DFT-LDA run on Mg4SeO3 [No. 221] (remark: doubtful: the cell and its end members may not have kept one structure) finished: ΔE_mix vs. Fm-3m MgO and Fm-3m MgSe = 536.7 meV atom⁻¹